Computed values

Y3CuSi2Al3 (P-62m) (on the lattice of Y3CuGa2Al3) was studied in r2SCAN meta-GGA, where its near-Fermi-level density of states (DOS, window half-width ≈ 0.2 eV) equals 0.448 states/eV per atom.